Calculated properties

According to SevenNet-l3i5 (machine-learned potential), SnGe2S3 (#139) has a lowest ω_opt(Γ) (< 0 if imaginary) of -86.72 cm^-1.